First-principles data

Calculations on the band of the Si-O stretch of OH bonded to Si (mixed with the motion of the slab's own bonds; the lower in wavenumber of 2 such; one mode per cell) at the reacting site after the step O-SiMe3* + HfCl4 → O-HfCl3* + SiMe3Cl (earlier: SiMe3(NMe2) binds at O-H and loses NMe2 as HNMe2) on α-cristobalite SiO2(101) with 4.9 single silanols per nm² (1.6 nm² cell) with PBEsol (remark: the product may have lower forms) yield a mean length of the bonds involved in the stretch of 1.643 Å.